When the gas-phase reaction Se(NiPr2)2 → Se(NHiPr)(NiPr2) + propene is calculated with ωB97M-V//PBE0-D3(BJ) (remark: not checked against measurements), the reaction enthalpy at 298 K is 58.7 kJ/mol, the Gibbs energy of reaction at 298 K and 1 bar is 1 kJ/mol, the Gibbs energy of reaction at 500 K and 1 bar is -38 kJ/mol and the Gibbs energy of reaction at 700 K and 1 bar is -77 kJ/mol.
We ran ωB97M-V//ωB97X-D3(BJ) on the reactant-complex minimum on the gas-phase potential energy surface for the protolysis AlF3 + HN(CH3)2 → Al(N(CH3)2)F2 + HF (singlet) (remark: not checked against measurements) and found that its enthalpy at 298 K relative to the separated reactants is -187.9 kJ/mol.
When a Zn atom (neighbours O at 1.92, 1.98, 2.02 and 2.04 Å; nearest metal Ga at 2.89 Å; 4.64 Å from the defect) at an O vacancy holding two H (charge +1; as H2; the missing O was bonded to 3 Ga; nearest metals Ga at 1.9 Å, Ga at 2.4 Å, Ga at 2.8 Å, Ga at 3.0 Å and Ga at 3.2 Å) in amorphous In-Ga-Zn oxide (In:Ga:Zn = 1:4:1) is calculated with HSE06 on r2SCAN geometries (remark: a learned potential made the glass; this form is never the stable one in HSE06), the net s spin on the atom (in its PAW sphere) is 0.002 electrons, the net p spin on the atom (in its PAW sphere) is 0.001 electrons and the net d spin on the atom (in its PAW sphere) is 0.001 electrons.
We ran r2SCAN+rVV10 on polar orthorhombic (Pca21) HfO2 ((001) film at -1% biaxial strain, uniform polarization reversal through the tetragonal structure) (remark: not checked against measurements) and found that its switching barrier is 89.5 meV per formula unit and its spontaneous polarization (half the charge switched along c) is 57.2 μC/cm².
When a C atom (bonded to 2 H, N and C; C-N 1.48 Å, C-C 1.54 Å) of intact adsorbed trimethyl(pyrrolidino)silane on Ru(0001)-(2×2) with 0.25 ML of O in hcp sites (coverage 0.99 per nm²) is calculated with r2SCAN on r2SCAN+rVV10 geometries, the Bader charge of C (ground state) is 0.34 e.
When atomic O adsorbed on Co/Si-terminated CoSi2(110) is calculated with rev-vdW-DF2 (remark: this method missed its lab check), the formation energy (against H2O(g) and H2(g)) is -1.31 eV.
When hexagonal Hf5CuSb3 (hafnium copper antimonide) in P63/mcm (r2SCAN structure) is calculated with r2SCAN + Boltzmann transport with a constant mean free path (remark: not checked against measurements), the transverse orbital magnetoresistance Δρ/ρ (averaged over three axes, with field times mean free path at 100 T nm) is 2.9 %, the transverse orbital magnetoresistance Δρ/ρ (averaged over three axes, with field times mean free path at 1000 T nm) is 56 %, the longitudinal orbital magnetoresistance Δρ/ρ (averaged over three axes, with field times mean free path at 100 T nm) is 1.5 % and the longitudinal orbital magnetoresistance Δρ/ρ (averaged over three axes, with field times mean free path at 1000 T nm) is 24 %.
When P42/nmc ZrO2 with 6.25 cation% Si layered plane by plane into adjacent cation planes normal to the polar phase's c-axis (stress-free, Zr30Si2O64 cell) is calculated with r2SCAN+rVV10 (remark: not checked against measurements), the shortest edge of the pseudocubic cell is 5.060 Å, the middle edge of the pseudocubic cell is 5.068 Å and the longest edge of the pseudocubic cell is 5.192 Å.